First-principles data

Zr2Pd2AlSb (I-42d)
functional: r2SCAN meta-GGA
heat of formation: -0.85 eV atom⁻¹

RbNpVBr6 (P-31c)
functional: r²SCAN+U
heat of formation: -1.71 eV atom⁻¹

Pu3PO3 (R-3)
functional: r2SCAN meta-GGA
heat of formation: -2.81 eV atom⁻¹

CuZnSb2 (Amm2)
functional: r2SCAN meta-GGA
heat of formation: 0.06 eV atom⁻¹

Zr3Sb (I-4)
functional: r2SCAN meta-GGA
heat of formation: -0.58 eV atom⁻¹

Cs2U3TaO12 (C2/m)
functional: r²SCAN+U
heat of formation: -3.14 eV atom⁻¹

Ti5Cr7 (P-3m1)
functional: r2SCAN meta-GGA
heat of formation: 0.15 eV atom⁻¹

BiHgSbS4 (C2/m)
functional: r²SCAN+rVV10
heat of formation: -0.35 eV atom⁻¹